Simulation summary

With ωB97X-D3(BJ), we obtain for the transition state for the gas-phase ligand-exchange reaction Sn(C₂H₅)Cl₃ + Zn(C₂H₅)₂ → Sn(C₂H₅)₂Cl₂ + Zn(C₂H₅)Cl (on the singlet surface) a Zn-Cl distance (forming bond) of 2.80 Å and a Zn-Cl Mayer bond order (forming bond) of 0.17.

Calculations on the gas-phase ligand exchange ZnCl2 + Al(N(CH3)2)3 → Zn(N(CH3)2)Cl + Al(N(CH3)2)2Cl with ωB97X-D3(BJ) yield a Zn-Cl distance (reacting bond in the first reactant) of 2.08 Å, a Zn-Cl Mayer bond order (reacting bond in the first reactant) of 1.10, a Hirshfeld charge on the Zn in the first reactant of 0.56 e, a Al-N distance (reacting bond in the second reactant) of 1.78 Å, a Al-N Mayer bond order (reacting bond in the second reactant) of 1.11 and a Hirshfeld charge on the Al in the second reactant of 0.58 e.